DFT results

When the reaction HfCl4 → HfCl3* + Cl* at a full inhibitor layer of (dimethylamino)trimethylsilane (bound by SiMe3(NMe2) → SiC5H14N* + ½ H2; 1.8 per nm²), less one molecule per cell, on bare Pt(111) slab (slab cell with a surface area of 1.67 nm²) is calculated with optB88-vdW//r2SCAN+rVV10 (remark: not checked against measurements; an unconfirmed saddle), the apparent activation energy relative to the separated reactants is -1.83 eV, the activation energy from the adsorbed state is 0.38 eV and the shift of the transition-state energy by the inhibitor, inhibited less uninhibited surface, each at its best site is -0.61 eV.
When the reaction HfCl4 → HfCl3* + Cl* on hydroxylated monoclinic ZrO2(-111), with 4.5 bridging OH per nm² (1.33 nm² cell) is calculated with HSE06-D3(BJ)//r2SCAN+rVV10 (remark: r2SCAN+rVV10 missed its lab check on barriers; an unconfirmed saddle; the saddle may be that of another motion), the apparent activation energy relative to the separated reactants is -2.54 eV.
We ran rev-vdW-DF2 on r2SCAN+rVV10 geometries on the reaction Si-O + H2 → Si-H + H-O of one molecule with one Si-O bond in organosilicate glass (SiCOH) with one methyl group to three Si (modelled as Si30C10O55H30) (at one 1.61 Å bond picked as typical, with the attacked Si bonded to 4 O, and the leaving O to 2 Si at an angle of 142° to the bond) (remark: barely checked against measurements; the glass is a bond-switching model; probably about 0.2 eV too low, to judge by coupled cluster on molecules) and found that its transition-state energy relative to the gas-phase molecule and pristine glass is 2.55 eV and its energy barrier relative to the most stable pre-reaction complex at the bond is 2.66 eV.
We ran r2SCAN+rVV10 on the reaction HfI4 → HfI3* + I* at a full inhibitor layer of pyridine (bound by pyridine → C5H4N* + ½ H2; 4.7 per nm²) on bare Cu(111) slab (slab cell with a surface area of 1.48 nm²) (remark: not checked against measurements; the inhibitors move aside, over an unknown barrier) and found that its apparent activation energy relative to the separated reactants is 0.26 eV, its activation energy from the adsorbed state is 0.87 eV, its shift of the transition-state energy by the inhibitor, inhibited less uninhibited surface, each at its best site is 2.89 eV and its ΔE_rxn (separated reactants → adsorbed products) is 0.06 eV.
We ran r2SCAN+rVV10 on the reaction O-H* + HfCl4 → O-HfCl3* + HCl at a full inhibitor layer of (dimethylamino)trimethylsilane (bound by SiMe3(NMe2) + H* → SiC3H9* + C2H7N; 2.5 per nm²), less one molecule per cell, on amorphous HfO2 with 6.7 OH per nm² (1.19 nm² cell) (remark: not checked against measurements; from a constrained structure, not a true saddle; one patch of a glass that a learned potential made; the products lie above the transition state) and found that its apparent activation energy relative to the separated reactants is -0.97 eV and its shift of the transition-state energy by the inhibitor, inhibited less uninhibited surface, each at its best site is 0.68 eV.
When the reaction Ru(EtCp)(dmpd) → C14H19Ru* + H* (by C-H scission; Ru(EtCp)(dmpd) = (2,4-dimethylpentadienyl)(ethylcyclopentadienyl)ruthenium) at a full inhibitor layer of bis(dimethylamino)dimethylsilane (bound by SiMe2(NMe2)2 → SiC6H17N2* + ½ H2; 1.9 per nm²) on bare Ru(0001) slab (slab cell with a surface area of 1.57 nm²) is calculated with rev-vdW-DF2//r2SCAN+rVV10 (remark: not checked against measurements; an unconfirmed saddle; the inhibitors move aside, over an unknown barrier), the apparent activation energy relative to the separated reactants is 0.50 eV, the activation energy from the adsorbed state is 1.18 eV and the shift of the transition-state energy by the inhibitor, inhibited less uninhibited surface, each at its best site is 1.66 eV.
When the reaction Si-H + HBr → Si-Br + H2 of one molecule with one Si-H bond in hydrogenated amorphous silicon nitride (SiN:H) with 20% H (modelled as Si44N62H26) (at one 1.48 Å bond picked for a low transition state, with the attacked Si bonded to H at 1.48, N at 1.72, N at 1.73 and N at 1.75 Å, and the leaving H to 1 Si) is calculated with rev-vdW-DF2 on r2SCAN+rVV10 geometries (remark: barely checked against measurements; the glass is a bond-switching model; probably about 0.2 eV too low, to judge by coupled cluster on molecules), the transition-state energy relative to the gas-phase molecule and pristine glass is 0.72 eV and the energy barrier relative to the most stable pre-reaction complex at the bond is 1.47 eV.
We ran HSE06-D3(BJ)//r2SCAN+rVV10 on the reaction HfI4 → HfI3* + I* on a-Ta₂O₅ with a surface OH coverage of 4.7 per nm² (slab cell with a surface area of 1.27 nm²) (remark: r2SCAN+rVV10 missed its lab check on barriers; a lower path may exist; one patch of a glass that a learned potential made; the saddle covers only part of the step; the slab has a lower form) and found that its apparent activation energy relative to the separated reactants is -2.26 eV.